DFT results

Task: estimate the DFT-r2SCAN result for the Cs₂PdI₆(1 0 0) surface (I4/mmm, #139) (13.8 Å thick film).
Answer: ⟨dNN⟩ 2.978 Å, separation of the film's two opposite outermost atomic planes 12.77 Å and shortest interatomic distance d_min 2.655 Å